formula & system & functional & remark & quadrupole coupling C_Q of ⁷¹Ga [MHz] \\
\hline
InGaZnO$_4$ with an amorphous structure & Ga atom (bonded to 4 O; 3.73 Å from the defect) at interstitial H (charge +1; as a hydroxyl; nearest metals In at 2.6 Å, In at 2.7 Å, Ga at 3.0 Å, Ga at 3.0 Å and Zn at 3.4 Å) & HSE06 on r2SCAN geometries & such values missed their lab check; a learned potential made the glass & 20.9 \\